Simulation summary

a mean-field microkinetic model on optB88-vdW//rev-vdW-DF2 (worse than guessing on published processes) gives thermal ALD of RhSi on Si-terminated MnP-type RhSi(011) (axes b < a < c) from Rh(Me-amd)(CO)2, then Si2H6 (doses: 10 Pa for 2 s then 100 Pa for 10 s, with 5 s purges, Me-amd: N,N'-dimethylacetamidinate) (remark: this model missed its lab check; growth from the precursor alone may be false; the precursor already loosens a ligand as it lands; the model has no sink for the precursor's carbon, so any that stays limits growth; unlimited, CVD-like growth from an endless supply of gas, with solid C favoured) a net Rh GPC at 200 °C of 5.0 atoms/nm², a net Si GPC at 200 °C of 6.7 atoms/nm², a net Rh GPC at 300 °C of 660 atoms/nm², a net Si GPC at 300 °C of 890 atoms/nm², a net Rh GPC at 400 °C of 23000 atoms/nm² and a net Si GPC at 400 °C of 30000 atoms/nm².

optB88-vdW//rev-vdW-DF2 gives the reaction AlCpI* → Al(Cp)* + I* on Al-terminated θ-CuAl2(001) (remark: this method puts whole depositions too far uphill) a ΔE of reaction with adsorbates at infinite separation of 0.17 eV.

one-shot HSE06 on r2SCAN+rVV10 orbitals and geometries predicts that a free-standing (001) film of 6 cation layers cut from tetragonal (P42/nmc) HfO2 (indexed on a 3.6 × 3.6 × 5.2 Å cell, with 2 × (O added as a peroxide) on each face per 25 Å² cell) (remark: not checked against measurements; it may have no barrier to the lower form; only metastable; the k-mesh can miss a band edge) has an electron affinity (EA) from the bulk conduction band minimum, higher-vacuum-level face of 3.77 eV and a bulk-based EA of the surface with the lower E_vac of 2.24 eV.

HSE06 on r2SCAN geometries gives an O atom (bonded to 1 Ga and 3 Zn; to 1 Ga and 2 Zn without the defect; 3.97 Å from the defect) at an O vacancy (charge 0; the missing O was bonded to 1 In and 3 Zn; nearest metals In at 1.7 Å, Zn at 2.0 Å, Zn at 2.3 Å, Zn at 2.5 Å and Zn at 3.4 Å) in amorphous indium gallium zinc oxide with an atomic ratio of In:Ga:Zn = 3:1:2 (remark: such values missed their lab check; a learned potential made the glass; it may ionize in a larger cell) a C_Q(¹⁷O) of 5.23 MHz.

B2GP-PLYP-D3(BJ)//ωB97X-D3(BJ) gives the gas-phase ion-pair formation e⁻ + Si(vinyl)4 → Si(vinyl)3⁺ + C2H3⁻ + e⁻ (remark: not checked against measurements) a 0 K thermochemical limit for the reaction of 9.43 eV.

r2SCAN+rVV10 predicts that AlCl3 adsorbed on bare C54-TiSi2(001) (coverage 0.64 per nm², intact) (remark: the thin slab distorts; the surface is metastable, as it has a lower form; at best metastable, as a reacted form is lower in r2SCAN+rVV10; a bond of the surface opens) has an E_def,surf of 0.66 eV, an E_def(adsorbate) of 2.74 eV, an adsorbate-slab interaction energy, excluding deformation energies of -6.42 eV, a change in nonlocal dispersion energy on adsorption of -0.45 eV, a change in zero-point energy upon adsorption of 0.01 eV and a highest-frequency harmonic mode of the adsorbate of 377 1/cm.

r2SCAN+rVV10 gives polar orthorhombic (Pca21) HfO2 with La on 6.25% of the cation sites and Ta on 6.25% of the cation sites (zero stress, single Hf28La2Ta2O64 SQS, homogeneous polarization switching via the tetragonal phase) (remark: not checked against measurements) an energy barrier for polarization reversal of 59.2 meV per formula unit, an energy of the switched state relative to the initial state, with the dopant sites unchanged of -6.0 meV per formula unit and a half of the polarisation reversal 2P_s along the c-axis of 52.1 μC/cm².

RPBE//r2SCAN+rVV10 predicts that a rearranged hydroxyl-terminated (OH) hexagonal La2O3(0001) slab in which Cl atoms replace 10.0 OH groups per nm² (1.20 nm² slab cell) (remark: a rebuilt layer, which a real surface needn't reach) has a ΔE_vac vs. the unmodified surface (referenced to the potential deep in the slab) of 2.05 eV.

r2SCAN ΔSCF on r2SCAN+rVV10 geometries predicts that a surface O atom (bonded to 2 H and Si; donating an H bond to O; level with the adsorbate-free surface's top heavy atom) beside reacted HBr (split into Br (with no bond to the surface) and H (on O)) on Si(100)-(2×1), with one OH and one H on each dimer, and every OH on the same side of the row (coverage 0.85 per nm²) (remark: its lab check passed, but had no case like this; other products may be lower) has an O 1s BE (vs. E_vac of the adsorbate-free surface, one-point calibration to experiment) of 538.23 eV.

CCSD(T)//ωB97X-D3(BJ) predicts that the gas-phase dissociative electron attachment e⁻ + SiCl2(NMe2) → SiCl2⁻ + NMe2 (remark: not checked against measurements) has a 0 K thermochemical limit for the reaction of 1.12 eV.

rev-vdW-DF2 gives F in place of one N atom 2.4 Å below the N-terminated ε-TaN(10-11) surface (remark: this method missed its lab check on pure metals; magnetic, but relaxed without spin; metastable, as the impurity lies over 1 eV lower away from the site) a substitution energy (F taken from gaseous HF minus ½ H2, N returned to gaseous NH3 minus 3/2 H2) of 3.36 eV and an impurity segregation energy, E(this site) − E(same site type 4.8 Å deep) of -0.33 eV.

ωB97X-D3(BJ) predicts that the oxidative addition Pt(PF3)3(g) + HCl(g) → PtHCl(PF3)3(g) (remark: the path may end in a higher isomer of the product) has a Cl–H distance in the product (broken bond) of 3.97 Å, a Mayer bond order between the formerly bonded Cl and H atoms in the product of 0.12, a Pt-Cl distance in the product (new bond) of 2.40 Å, a product Mayer bond order for the newly created Pt–Cl bond of 0.59, a Pt-H distance in the product (new bond) of 1.56 Å and a product Mayer bond order for the newly created Pt–H bond of 0.80.

RPBE//rev-vdW-DF2 gives the surface reaction Mo(NH)F6(ads) + H(ads) → Mo(NH)F5(ads) + HF(ads) on Mo/N-terminated β-Mo2N(001) (remark: this method puts whole depositions too far uphill) a ΔE of reaction with adsorbates at infinite separation of 0.04 eV.

HSE06 on r2SCAN geometries (VASP) predicts that B on Ge's site at the coherent twin boundary on (111) in Ge (germanium) (Fd-3m) (q = 0, including its carrier, as in heavily doped material) (remark: not checked against measurements; the cell has little or no gap) has a ΔE_seg (site adjacent to the fault plane, nearest position, negative = segregation favored) of 0.052 eV and a minimum segregation energy among sites near the fault, negative if attractive of -0.002 eV.

B2GP-PLYP-D3(BJ)//ωB97X-D3(BJ) predicts that gaseous PHF2 (name: difluorophosphine) has a VIE of 10.87 eV.

r2SCAN+rVV10 predicts that a short-circuited TiN(111)/Hf0.5Zr0.5O2(001)/TiN(111) capacitor with a polar Pca2_1 film and Ti-terminated electrodes (8 cation planes thick, ordered alloy, rock-salt TiN strained to fit the film, abrupt single-domain model, polarization counted from cubic fluorite, with Ti in place of all the outermost cations at its top interface, polarized away from the top interface, planes counted from the interface that the polarization points away from) (remark: not checked against measurements; the film became distorted at an interface) has an average atoms-in-molecules (AIM) charge per cation in cation layer 1 of 1.95 e, an average atoms-in-molecules (AIM) charge per cation in cation layer 2 of 2.66 e, an average atoms-in-molecules (AIM) charge per cation in cation layer 3 of 2.67 e, an average atoms-in-molecules (AIM) charge per cation in cation layer 4 of 2.67 e, an average atoms-in-molecules (AIM) charge per cation in cation layer 5 of 2.67 e and an average atoms-in-molecules (AIM) charge per cation in cation layer 6 of 2.64 e.

PBE0-D3(BJ)//ωB97X-D3(BJ) gives the gas-phase dissociative electron attachment e⁻ + InEt2(hmds) → InEt(hmds) + C2H5⁻ (hmds: bis(trimethylsilyl)amido) (remark: not checked against measurements) a 0 K thermochemical limit for the reaction of 2.74 eV.

RPBE//rev-vdW-DF2 predicts that the reaction SiN(C(CH3)(NCH(CH3)2))(CH(CH3)2)* → iPr-amd* + Si* on Ni/Si-terminated NiSi(111) (iPr-amd: N,N'-diisopropylacetamidinate) (remark: the barrier may be too low, as DFT didn't follow the whole path) has an Ea from the adsorbed reactant of 0.91 eV.

optB88-vdW//rev-vdW-DF2 gives the SiCl2I2* → SiCl2I* + I* step on ruthenium/silicon-terminated CsCl-type RuSi(110) (remark: the same calculation in rev-vdW-DF2 missed its lab check; it probably has a faster way to split) an Ea from the adsorbed reactant of 0.10 eV and an ETS relative to the gas-phase reactant of -0.99 eV.

ωB97M-V//ωB97X-D3(BJ) predicts that gaseous C6H7N2 (SMILES [NH]c1ccc(N)cc1) (remark: not checked against measurements) has an AEA of 1.16 eV.

HSE06 ΔSCF on r2SCAN+rVV10 geometries gives a C atom (in C12H14Hf; bonded to 3 C and Hf; one of 2 alike) of the adsorbed product of the step O-H* + O-Hf(MeCp)2(OMe)* → (O)2Hf(MeCp)2* + MeOH (earlier: Hf(MeCp)2Me(OMe) binds at O-H and loses Me as CH4) on OH-terminated amorphous SiO2 (4.1 OH nm⁻²) (surface concentration Γ = 0.69 nm⁻²) (remark: not checked against measurements; one small patch, and a learned potential made the glass; the surface is metastable, as it has a lower form; the product may have lower forms) a core-level C 1s binding-energy shift (relative to C bonded to 3 C and Hf in gaseous Hf(MeCp)2Me(OMe)) of 0.36 eV.

r2SCAN+rVV10 predicts that the reaction Ru(tmm)(CO)3 → C7H5O3Ru* + H* (by C-H scission; Ru(tmm)(CO)3 = tricarbonyl(trimethylenemethane)ruthenium) at a full inhibitor layer of 3-hexyne (bound by hexyne → C6H9* + ½ H2; 3.4 per nm²), less one molecule per cell, on clean (0001) surface of cobalt (in-plane cell area 1.47 nm²) (remark: not checked against measurements; an unconfirmed saddle; the reference layer relaxed to a lower form) has a transition-state level, with the zero of energy at the separated reactants of 0.23 eV, an activation energy Ea referenced to the adsorbed state of 1.05 eV and a ΔE‡ shift of the TS level by the inhibitor (inhibited − uninhibited, best site on each) of 2.62 eV.

CCSD(T)//ωB97X-D3(BJ) gives gas-phase dissociative attachment (e + SeCl(NH2) → NH2 + SeCl⁻) (remark: not checked against measurements) a 0 K thermochemical limit for the reaction of 0.15 eV.

HSE06 on r2SCAN geometries gives a Ga atom (neighbours O at 1.83, 1.86 and 1.96 Å; H at 1.55 Å; nearest metal Ga at 3.06 Å; 1.55 Å from the defect) at an O vacancy holding one H (charge -1; as H on metal; the missing O was bonded to 2 Ga and 1 Zn; nearest metals Ga at 2.0 Å, Ga at 2.2 Å, In at 2.6 Å, Zn at 2.6 Å and Ga at 3.3 Å) in low-density a-InGaZnO4 (ρ = 5.24 g/cm³) (remark: such values missed their lab check; a learned potential made the glass; it may ionize in a larger cell; metals trap two of the electrons, and in HSE06 such forms are almost never as stable as charge +1) a ⁷¹Ga NMR quadrupolar coupling parameter C_Q of -26.2 MHz and a quadrupolar asymmetry parameter ηQ of 0.76.

scalar-relativistic LDA gives an isolated Cr⁰–Zn⁰ atom pair (lowest potential curve found, separated-atom asymptote set to zero) (remark: not checked against measurements) an interatomic potential energy U(r) at r = 0.6 Å of 620.9 eV, an interatomic potential energy U(r) at r = 0.7 Å of 355.3 eV, an interatomic potential energy U(r) at r = 0.8 Å of 216.1 eV, an interatomic potential energy U(r) at r = 0.9 Å of 135.2 eV, an interatomic potential energy U(r) at r = 1 Å of 85.63 eV and an interatomic potential energy U(r) at r = 1.1 Å of 54.80 eV.

HSE06 (partly with r2SCAN force constants) + T-matrix and Boltzmann transport predicts that Ca incorporated on the Sn sublattice (Ca_Sn) in cassiterite (tin dioxide) (q = -2, without phonon-carrier scattering, orientational average) (remark: the same calculation in r2SCAN missed its lab check on dopants that give free carriers; the defect's scattering is probably a little low) has a defect concentration at which κ_latt(300 K) is 10% below its defect-free value of 4.1e+19 cm^-3 and a defect concentration at which κ_latt(300 K) is 50% below its defect-free value of 6.3e+20 cm^-3.

LDA predicts that rutile-structured TiO2 (C2/m phase in a (110) film, misfit strain um = -3%, referred to ideal rutile axes a ≤ b) (remark: the same calculation in r2SCAN+rVV10 missed its lab check; functionals give different space groups; r2SCAN+rVV10 missed a lab check of how strain shifts anatase's soft mode; undoped rutile TiO2 comes out much too soft) has a soft-mode wavenumber along a of 121 1/cm, an ω_soft (E ∥ b) of 121 1/cm, a frequency of the soft mode polarized along c of 115 1/cm, a relative weight of the soft mode in the phonon part of the permittivity (E ∥ a) of 0.18, a soft-mode dielectric strength normalised to the sum over all polar phonons (E ∥ b) of 0.22 and a fractional soft-mode contribution to ε_ion along c of 0.41.

rev-vdW-DF2 on r2SCAN+rVV10 geometries predicts that the reaction Si-CH3 + H2O → Si-OH + CH4 of one molecule with one Si-CH3 bond in hydrogenated amorphous silicon carbon nitride (SiCN:H) with 39 at.% H (model composition Si36N22C28H54) (single site chosen for a low-energy transition state: bond length 1.87 Å, Si under attack with 2 N and 2 C neighbors, departing C with 3 H and 1 Si neighbors and angles to the bond of 109°, 110° and 114°) (remark: the same calculation in r2SCAN+rVV10 missed its lab check on reaction energies; the glass is a bond-switching model) has an energy change on reaction (starting from the free gas and the empty glass, by-product lost to the gas phase, negative if energetically favoured) of -1.38 eV.

LAK on r2SCAN geometries predicts that an In atom (bonded to 6 O at 2.10 to 2.31 Å) in amorphous indium gallium zinc oxide with an atomic ratio of In:Ga:Zn = 4:2:3 (defect-free quenched configuration #1) (remark: such values missed their lab check, which had only other elements; a learned potential made the glass) has a ¹¹⁵In quadrupolar coupling constant C_Q of 137 MHz.

ωB97M-V//ωB97X-D3(BJ) predicts that the gas-phase dissociation GaMe2(OEt)⁺ → GaMe(OEt)⁺ + CH3 (remark: not checked against measurements) has an E_diss at 0 K of 0.95 eV.

r²SCAN predicts that a Zn atom (bonded to 4 O; to 5 O without the defect; 2.63 Å from the defect) at an O vacancy holding one H (charge +1; as H on metal; the missing O was bonded to 2 In, 1 Ga and 1 Zn; nearest metals Ga at 1.7 Å, In at 2.1 Å, In at 2.6 Å, Zn at 2.6 Å and Ga at 3.7 Å) in amorphous In-Ga-Zn oxide (In:Ga:Zn = 1:3:2) (remark: not checked against measurements; a learned potential made the glass; without the cell's charged background, about 0.2 eV higher per unit of positive charge; with the core hole its sign may differ) has a Zn 1s XPS binding energy shift (initial-state approximation) referenced to the mean of all Zn sites in the defect-free film of 0.21 eV and a change in the atom's initial-state Zn 1s binding energy on introducing the defect of 0.24 eV.

HSE06 (partly with r2SCAN force constants) + T-matrix and Boltzmann transport predicts that vanadium incorporated on the Ga sublattice in GaAs (gallium arsenide) (charge q = 0, 2S = 2, n_def = 1×10²⁰ cm⁻³) (remark: the same calculation in r2SCAN missed its lab check; leaves out scattering by the defect's spin or reorientation; from a small supercell, whose images affect the defect strongly) has a kL (T = 300 K, boundary scattering length 20 nm) of 6.78 W/m·K, a kL (T = 300 K, boundary scattering length 100 nm) of 14.5 W/m·K and a kL (T = 300 K, boundary scattering length 1000 nm) of 26.0 W/m·K.